Crystal; Symmetry; Functional; Formation energy from the elements [eV per atom]
NdCuGa3; I4mm; MACE-MPA-0 (machine-learned potential); -0.54